Q: What does DFT (PBEsol) give for Cu substituting for Mg (site 2 of 3) in Mg5ZnO6 (space group C2/m) (20% Cu)?
A: The cell spin magnetic moment is 1 μ_B and the maximum site-projected spin moment is 0.570 μ_B.

Task: estimate the DFT (r2SCAN) result for a neutral N vacancy (next to 1 Ga) in Sr6AlGaN6 (space group P-6) (28-atom cell, from the pure elements).
Answer: formation energy 1.67 eV

Experiment gives TiN (Fm-3m) a work function of 3.9 eV (device electrode).
Q: What does BLYP give for titanium mononitride(110) surface (7.5 Å thin film)?
A: The work function is 2.92 eV.

Task: estimate the PBE+D3(BJ) result for a neutral Se vacancy (site 3 of 3) in ordered WS$_{0.5}$Se$_{1.5}$ (space group #156) (pure-element reservoirs, 24-atom supercell).
Answer: formation energy 3.04 eV

Q: What does DFT (r2SCAN) give for europium(II) sulfide(110) surface (space group #225) (6.1 Å thin film) (remark: doubtful: it includes the strain energy of another functional's geometry)?
A: The surface energy is 1.05 J m-2.

Q: What does PET-OMAD-S (machine-learned potential) give for Al$_{5}$GaN$_{6}$(10$\bar{1}$0) surface (space group #157) (14.1 Å thin film)?
A: The surface energy is 2.35 J m-2.

Q: What does revPBE give for neutral interstitial H in magnesium germanium nitride (space group #166) (pure-element reservoirs, 28-atom supercell) (remark: doubtful: it includes the strain energy of another functional's geometry)?
A: The formation energy is 2.78 eV.

Q: What does DFT (PBE) give for a neutral Zn-on-Si antisite in ilmenite-type zinc metasilicate (40-atom supercell)?
A: The mean radial displacement of the defect's first coordination shell (positive outward) is 0.182 Å and the maximum displacement of a host atom from its unrelaxed position is 0.245 Å.

Q: What does HSE06@PBE give for ordered Ga$_{0.75}$Al$_{0.25}$P (space group #156)?
A: The calculated largest eigenvalue gap in the neighborhood of the Fermi level is 2.261 eV and the calculated energy gap between occupied and unoccupied states is 2.261 eV.

Q: What does PET-OMat-S (machine-learned potential) give for ordered GeSe$_{0.5}$Te$_{0.5}$(010) surface (space group #8) (12.1 Å thin film)?
A: The surface energy is 0.25 J m-2.

Q: What does DFT (PBEsol) give for a neutral O vacancy (site 2 of 2) in ordered Cs$_{0.5}$Rb$_{0.5}$Os$_{2}$O$_{6}$ (space group #119) (pure-element reservoirs, 36-atom supercell) (remark: doubtful)?
A: The formation energy is 3.05 eV.

Q: What does optB88-vdW give for silicon(001) surface (H-terminated 17.8 Å slab)?
A: The electron affinity (EA) is 3.90 eV.

Task: estimate the DFT (PBE) result for In$_{3}$Mg(100) surface (space group #139) (4.6 Å thin film).
Answer: work function 3.95 eV

Task: estimate the r2SCAN+rVV10 result for ZrW$_{2}$TaSe$_{5}$S$_{3}$ (space group #6) (remark: doubtful: it includes the strain energy of another functional's geometry).
Answer: formation energy per atom -0.93 eV/atom

In the lab, HfB2 (P6/mmm) shows a band gap of 0 eV (a metal, no gap).
Task: estimate the r2SCAN+rVV10 result for AlB2-type hafnium diboride.
Answer: calculated electronic band gap 0.00 eV

Task: estimate the HSE06@PBE result for a sheet of HfSSe (space group P3m1) (5 layers).
Answer: calculated electronic band gap 1.32 eV

Task: estimate the DFT (PBEsol) result for a neutral Ga vacancy in ordered Al$_{0.5}$Ga$_{0.5}$N (space group #8) (-1% biaxial strain in the (11$\bar{2}$0) plane, 32-atom supercell).
Answer: cell spin magnetic moment 3 μ_B and maximum site-projected spin moment 0.441 μ_B

Q: What does DFT (r2SCAN) give for Bi at the Te position in zinc-blende magnesium telluride (on 1 of 16 sublattice sites)?
A: The cell spin magnetic moment is 1 μ_B and the maximum site-projected spin moment is 0.410 μ_B.

Task: estimate the PW91 result for titanium arsenide(11$\bar{2}$0) surface (space group #194) (5.5 Å thin film).
Answer: density of electronic states g(E) within roughly 0.2 eV on either side of the Fermi level 0.672 states/eV per atom

Task: estimate the DFT (PBE) result for cubic perovskite cesium cadmium fluoride (space group #221).
Answer: average ε$_{∞}$ 2.592, n$_{∞}$ (orientational average) 1.610 and n$_{e}$ − n$_{o}$ 0.000

Q: What does DFT (r2SCAN) give for Ga at the Al position (4-fold site) in Al$_{2}$NP (space group #160) (on 1 of 26 sublattice sites)?
A: The substitution energy is 0.79 eV.

Q: What does DFT (PBE) give for P at the Ge position in PbGe (space group #216) (on 1 of 16 sublattice sites)?
A: The a is 6.448 Å, the average distance from the impurity site to the 4 nearest atoms is 2.765 Å and the per-atom volume change ΔV/V$_{0}$ is -0.046 %.

Q: What does DFT (PBEsol) give for Nb3CN2 (space group C2/m)?
A: The separation of the closest pair of atoms is 2.159 Å.

Q: What does DFT (PBEsol) give for AlVLi$_{2}$O$_{4}$(100) surface (space group #59) (4.0 Å thin film)?
A: The ionization potential is 2.68 eV.